| formula | case | theory | remark | absolute IR intensity A per cell (E-field perpendicular to the surface) [km/mol] |
|---|---|---|---|---|
| (101) surface of α-cristobalite SiO2 with 4.9 Q³ silanols/nm² | band of the bend of OH bonded to Si (mixed with the Si-O stretch of OH bonded to Si; motion of the slab's own bonds; 5 modes per cell) at the reacting site after the step O-MoOCl3* + NH3 → O-MoOCl2(NH2)* + HCl (earlier: MoOCl4 binds at O-H and loses Cl as HCl), A_cell = 1.6 nm² | rev-vdW-DF2 | not checked against measurements; the product may have lower forms | 620 |